Calculations on Hf2Pt3Pd (space group P4mm) with GGA-PBEsol yield a mean density of states in a window of roughly ±0.2 eV centred on E_F of 0.578 states/eV per atom, an isotropic shear modulus μ (Hill approximation) of 45.89 GPa, a Young's modulus E in the Hill approximation of 128.1 GPa, an elastic stiffness c11 of 230.8 GPa, an elastic stiffness c12 of 219.6 GPa and an elastic stiffness c13 of 157.1 GPa. With GGA-PBEsol, we obtain for TaV3Ga2C2 (11-20) (space group P3m1) (thickness t = 7.4 Å) a mean density of states in a window of roughly ±0.2 eV centred on E_F of 0.771 states/eV per atom. Calculations on V11Pt (001) (space group Immm) (thickness t = 12.4 Å) with r²SCAN yield a mean density of states in a window of roughly ±0.2 eV centred on E_F of 1.123 states/eV per atom. With HSEsol, we obtain for Ti4Nb3 (space group I4/mmm) a mean density of states in a window of roughly ±0.2 eV centred on E_F of 1.397 states/eV per atom. With GGA-PBEsol, we obtain for Hf3Zn2In (101) (space group P4/mmm) (thickness t = 11.7 Å) a mean density of states in a window of roughly ±0.2 eV centred on E_F of 1.051 states/eV per atom. With OFR2, we obtain for Al2B2N3As (space group Cm) a mean density of states in a window of roughly ±0.2 eV centred on E_F of 0.124 states/eV per atom. With GGA-PBEsol, we obtain for the (11-20) surface of YHfPt4Ga2 (space group P-6m2) (6.4 Å film) a mean density of states in a window of roughly ±0.2 eV centred on E_F of 0.633 states/eV per atom. Calculations on CrPd5Au6 (001) (space group Immm) (thickness t = 6.0 Å) with GGA-PBEsol (remark: not the ground state) yield a mean density of states in a window of roughly ±0.2 eV centred on E_F of 0.956 states/eV per atom, a near-E_F spin polarization of 37.28 % and a maximum local spin moment of 3.256 μB. Calculations on the (100) surface of SrCuMnGe2 (space group I-4m2) (6.3 Å film) with r²SCAN yield a mean density of states in a window of roughly ±0.2 eV centred on E_F of 0.442 states/eV per atom and a maximum local spin moment of 3.858 μB. With SOGGA, we obtain for Nb5Ir4Pd (101) (space group P4/mmm) (thickness t = 5.6 Å) a mean density of states in a window of roughly ±0.2 eV centred on E_F of 1.201 states/eV per atom. Calculations on delta-Al3Ni2 (11-20) (thickness t = 6.0 Å) with r²SCAN+rVV10 (remark: doubtful) yield a mean density of states in a window of roughly ±0.2 eV centred on E_F of 0.476 states/eV per atom. With HSE, we obtain for CoCu2Al4 (100) (space group C2/m) (thickness t = 12.5 Å) a mean density of states in a window of roughly ±0.2 eV centred on E_F of 0.339 states/eV per atom. Calculations on SrAu2Sn2 (100) (space group P4/nmm) (thickness t = 9.3 Å) with rMS-RPBEl (remark: doubtful) yield a mean density of states in a window of roughly ±0.2 eV centred on E_F of 0.514 states/eV per atom. Calculations on the (001) surface of HfCo4Ge6 (space group I-42m) (12.8 Å film) with WC yield a mean density of states in a window of roughly ±0.2 eV centred on E_F of 0.451 states/eV per atom. With HSE, we obtain for PtPdNi2 (11-20) (space group R3m) (thickness t = 6.7 Å) a mean density of states in a window of roughly ±0.2 eV centred on E_F of 0.296 states/eV per atom, a near-E_F spin polarization of -2.36 % and a maximum local spin moment of 1.438 μB. Calculations on the (11-20) surface of Cr2WMoN4 (space group P-6m2) (4.2 Å film) with HSEsol yield a mean density of states in a window of roughly ±0.2 eV centred on E_F of 0.338 states/eV per atom. With r²SCAN, we obtain for Mg4Y3Cu2 (space group C2/m) (remark: doubtful) a mean density of states in a window of roughly ±0.2 eV centred on E_F of 0.610 states/eV per atom. With MS0, we obtain for Ca2PtAu (010) (space group P21/m) (thickness t = 8.8 Å) (remark: doubtful) a mean density of states in a window of roughly ±0.2 eV centred on E_F of 0.399 states/eV per atom. Calculations on ScZr4In5 (110) (space group P4/mmm) (thickness t = 8.8 Å) with HSE03 yield a mean density of states in a window of roughly ±0.2 eV centred on E_F of 0.852 states/eV per atom. Calculations on Ta4Nb2C5 (110) (space group C2/m) (thickness t = 9.0 Å) with GGA-PBEsol yield a mean density of states in a window of roughly ±0.2 eV centred on E_F of 0.500 states/eV per atom. With GGA-PBEsol, we obtain for the (101) surface of Sr4Zn (space group I4/m) (11.2 Å film) a mean density of states in a window of roughly ±0.2 eV centred on E_F of 1.319 states/eV per atom. Calculations on Nb2RhAl3 (10-10) (space group P63/mmc) (thickness t = 13.5 Å) with MS0 yield a mean density of states in a window of roughly ±0.2 eV centred on E_F of 0.473 states/eV per atom. Calculations on SrCuMnSe3 (010) (space group P21/m) (thickness t = 7.8 Å) with r²SCAN yield a mean density of states in a window of roughly ±0.2 eV centred on E_F of 0.283 states/eV per atom, a near-E_F spin polarization of 99.59 % and a maximum local spin moment of 4.064 μB. Calculations on Mg2Sc6N (111) (space group Fm-3m) (thickness t = 15.7 Å) with GGA-PBEsol yield a mean density of states in a window of roughly ±0.2 eV centred on E_F of 1.357 states/eV per atom. With HSE, we obtain for MnPd4 (001) (space group I4/m) (thickness t = 7.8 Å) (remark: not the ground state) a mean density of states in a window of roughly ±0.2 eV centred on E_F of 0.330 states/eV per atom, a near-E_F spin polarization of -23.74 % and a maximum local spin moment of 4.536 μB. Calculations on L21 TiPd2Al (110) (thickness t = 19.7 Å) with SOGGA yield a mean density of states in a window of roughly ±0.2 eV centred on E_F of 0.766 states/eV per atom. Calculations on Sr6ZnBi2 (space group P-62m) with BEEF-vdW yield a mean density of states in a window of roughly ±0.2 eV centred on E_F of 0.674 states/eV per atom. With GGA-PBEsol, we obtain for SrNiCu2 (space group R-3m) a mean density of states in a window of roughly ±0.2 eV centred on E_F of 0.491 states/eV per atom and a Fermi velocity averaged over the Fermi surface of 4.961 10⁵ m/s. With MS-B86bl, we obtain for a film, in (110) orientation, of HfFeRhAl (approx. thickness 9 Å, Tl instead of the outermost Al) a mean density of states in a window of roughly ±0.2 eV centred on E_F of 0.385 states/eV per atom, a near-E_F spin polarization of -24.63 % and a maximum local spin moment of 1.937 μB. With rVV10+SOC, we obtain for BaGa (100) (space group I4/mmm) (thickness t = 7.3 Å) a mean density of states in a window of roughly ±0.2 eV centred on E_F of 1.033 states/eV per atom. With HISS+SOC, we obtain for tetragonal VIr a mean density of states in a window of roughly ±0.2 eV centred on E_F of 0.745 states/eV per atom and a Fermi velocity averaged over the Fermi surface of 5.660 10⁵ m/s. Calculations on BaAu2InBi (space group I-4m2) with GGA-PBEsol yield a mean density of states in a window of roughly ±0.2 eV centred on E_F of 0.490 states/eV per atom.